First-principles data

Formula & Symmetry & System & Theory & Remark & Result \\
\hline
Cd8S3SeTe4 & P3m1 & - & PET-OMat-S (machine-learned potential) & - & Hill shear modulus 13.65 GPa; modulus of elasticity (Hill average) 36.85 GPa; C11 59.62 GPa; C12 32.94 GPa; C13 28.06 GPa; C33 69.65 GPa \\
rhombohedral indium gallium antimonide InGa$_{5}$Sb$_{6}$ & R3, no. 146 & - & PET-OMAD-S (machine-learned potential) & - & Hill shear modulus 24.51 GPa; modulus of elasticity (Hill average) 62.66 GPa; C11 82.01 GPa; C12 34.69 GPa; C13 23.63 GPa; C33 95.68 GPa \\
cubic lithium tantalum osmium silicide LiTaOsSi & F$\bar{4}$3m, no. 216 & - & PET-OMat-S (machine-learned potential) & - & Hill shear modulus 100.7 GPa; modulus of elasticity (Hill average) 258.8 GPa; C11 283.5 GPa; C12 160.0 GPa; C44 139.7 GPa; Hill-averaged Poisson ratio 0.286 \\
tetragonal ordered Hf$_{0.5}$Zr$_{0.5}$MoSi & I4mm, no. 107 & - & PET-MAD-S 1.6 (machine-learned potential) & - & Hill shear modulus 63.51 GPa; modulus of elasticity (Hill average) 168.7 GPa; C11 213.0 GPa; C12 193.1 GPa; C13 80.34 GPa; C33 342.1 GPa \\
Ba2OTe & P4/nmm & - & PET-OMAD-S (machine-learned potential) & - & Hill shear modulus 16.71 GPa; modulus of elasticity (Hill average) 43.73 GPa; C11 61.08 GPa; C12 45.59 GPa; C13 14.02 GPa; C33 74.57 GPa \\
In4AlGaAs4Sb2 & P1 & - & PET-OMAD-S (machine-learned potential) & - & Hill shear modulus 25.03 GPa; modulus of elasticity (Hill average) 64.71 GPa; max. Γ phonon freq. (computed cell) 328.0 cm^-1; formation energy referenced to the Cm phases of In$_{2}$AlAs$_{2}$Sb and In$_{2}$GaAs$_{2}$Sb 0.324 meV/atom; Hill-averaged Poisson ratio 0.293; Vickers hardness (empirical model) 3.780 GPa \\
hexagonal potassium lithium sulfide KLiS & P$\bar{6}$m2, no. 187 & - & WC & - & Hill shear modulus 18.96 GPa; modulus of elasticity (Hill average) 46.55 GPa; C11 65.62 GPa; C12 21.43 GPa; C13 9.70 GPa \\
tetragonal intermetallic ScZr$_{2}$Al & P4/mmm, no. 123 & - & SevenNet-l3i5 (machine-learned potential) & - & Hill shear modulus 28.13 GPa; modulus of elasticity (Hill average) 76.10 GPa; C11 116.6 GPa; C12 77.75 GPa; C13 69.03 GPa; C33 110.3 GPa \\
TiAs2O6Br2 & P-3 & - & SevenNet-0+D3(BJ) (machine-learned potential) & - & Hill shear modulus 26.55 GPa; modulus of elasticity (Hill average) 67.05 GPa; C11 95.08 GPa; C12 22.97 GPa; C13 32.52 GPa; C33 62.45 GPa \\
monoclinic In$_{2}$B$_{2}$PSbAs$_{2}$ & Pm, no. 6 & - & DFT-PBEsol & doubtful: the k-mesh, or the interpolation on it, may be too coarse & Hill shear modulus 12.38 GPa; modulus of elasticity (Hill average) 35.19 GPa \\
rhombohedral LiRuAs$_{2}$O$_{6}$ & R3, no. 146 & - & DFT-PBEsol & not the ground state & Hill shear modulus 12.94 GPa; modulus of elasticity (Hill average) 34.57 GPa; C11 104.9 GPa; C12 46.36 GPa; C13 1.99 GPa; C33 48.23 GPa \\
monoclinic Ba$_{3}$Sr$_{3}$P$_{3}$I$_{2}$Cl & Cm, no. 8 & - & PET-OMat-S (machine-learned potential) & - & Hill shear modulus 14.81 GPa; modulus of elasticity (Hill average) 37.33 GPa; max. Γ phonon freq. (computed cell) 228.2 cm^-1; formation energy referenced to the R3m phases of BaSrPCl and BaSrPI 12.3 meV/atom; Hill-averaged Poisson ratio 0.260; v$_{L}$ (polycrystal) 3.392 km/s \\
Cd2V2O7 & C2/m & - & DFT (r2SCAN) & - & Hill shear modulus 29.68 GPa; modulus of elasticity (Hill average) 80.68 GPa; Hill-averaged Poisson ratio 0.359; v$_{L}$ (polycrystal) 5.376 km/s; polycrystalline transverse sound velocity 2.522 km/s; Debye temperature (elastic) 349.1 K \\
otavite (CdCO$_{3}$) & R$\bar{3}$c, no. 167 & at a pressure of 6 GPa & DFT-PBEsol & - & Hill shear modulus 38.00 GPa; modulus of elasticity (Hill average) 104.0 GPa; C11 235.6 GPa; C12 134.3 GPa; C13 108.3 GPa \\
orthorhombic intermetallic MnCo$_{4}$Tl$_{2}$In & Pmmm, no. 47 & - & DFT-PBEsol & - & Hill shear modulus 54.77 GPa; modulus of elasticity (Hill average) 146.3 GPa; largest local magnetic moment (spin contribution) 3.193 μB; Hill-averaged Poisson ratio 0.336; v$_{L}$ (polycrystal) 4.324 km/s; polycrystalline transverse sound velocity 2.150 km/s \\
tetragonal intermetallic Nb$_{3}$Ru$_{4}$Ir & I4/mmm, no. 139 & - & SevenNet-0 (machine-learned potential) & - & Hill shear modulus 19.67 GPa; modulus of elasticity (Hill average) 57.38 GPa; C11 245.2 GPa; C12 214.8 GPa; C13 226.0 GPa; C33 276.2 GPa \\
cubic intermetallic Co$_{7}$Ag & Fm$\bar{3}$m, no. 225 & - & EAM (force field) & - & Hill shear modulus 53.43 GPa; modulus of elasticity (Hill average) 144.2 GPa; C11 194.7 GPa; C12 141.6 GPa; C44 85.02 GPa; Hill-averaged Poisson ratio 0.349 \\
orthorhombic intermetallic V$_{3}$Ir$_{5}$ & Amm2, no. 38 & - & MACE-MPA-0 (machine-learned potential) & - & Hill shear modulus 138.9 GPa; modulus of elasticity (Hill average) 359.7 GPa; Hill-averaged Poisson ratio 0.295; v$_{L}$ (polycrystal) 5.376 km/s; polycrystalline transverse sound velocity 2.897 km/s; Debye temperature (elastic) 399.8 K \\
tetragonal calcium scandium tantalum oxide Ca$_{2}$ScTaO$_{6}$ & P4/mmm, no. 123 & - & MACE-MPA-0 (machine-learned potential) & - & Hill shear modulus 84.91 GPa; modulus of elasticity (Hill average) 215.9 GPa; C11 259.3 GPa; C12 125.1 GPa; C13 81.10 GPa; C33 321.7 GPa \\
monoclinic SbGa$_{3}$N$_{3}$As & Cm, no. 8 & - & DFT-PBEsol & - & Hill shear modulus 36.47 GPa; modulus of elasticity (Hill average) 98.98 GPa; Hill-averaged Poisson ratio 0.357; v$_{L}$ (polycrystal) 5.148 km/s; polycrystalline transverse sound velocity 2.429 km/s; Debye temperature (elastic) 329.7 K \\
CaInAlTe4 & P4/nbm & - & PET-MAD-S 1.6 (machine-learned potential) & - & Hill shear modulus 13.73 GPa; modulus of elasticity (Hill average) 35.17 GPa; C11 36.62 GPa; C12 24.70 GPa; C13 13.50 GPa; C33 66.24 GPa \\
trigonal intermetallic LaHfPd$_{2}$Ga$_{2}$ & P$\bar{3}$m1, no. 164 & - & MACE-MPA-0 (machine-learned potential) & - & Hill shear modulus 35.37 GPa; modulus of elasticity (Hill average) 93.24 GPa; C11 176.0 GPa; C12 88.84 GPa; C13 49.87 GPa; C33 95.71 GPa \\
tetragonal intermetallic Ti$_{4}$IrCu$_{3}$ & P4mm, no. 99 & - & MACE-MPA-0 (machine-learned potential) & - & Hill shear modulus 52.39 GPa; modulus of elasticity (Hill average) 140.6 GPa; C11 267.1 GPa; C12 61.95 GPa; C13 122.3 GPa; C33 190.9 GPa \\
cubic perovskite CsMgCl$_{3}$ & - & - & DFT (r2SCAN) & - & Hill shear modulus 22.89 GPa; modulus of elasticity (Hill average) 56.81 GPa; C11 63.32 GPa; C12 23.18 GPa; C44 24.99 GPa \\